(0001)-oriented C2 In2 Mo2 Sc1 surface (space group P6<sub>3</sub>/mmc) by the study of adsorption in HSE06+D4 (starting from r2SCAN's structures) => C adsorption energy (HSE06+D4) 3.72 eV, O adsorption energy (HSE06+D4) 0.06 eV, E<sub>ads</sub>(C) − E<sub>ads</sub>(O) (HSE06+D4) 3.66 eV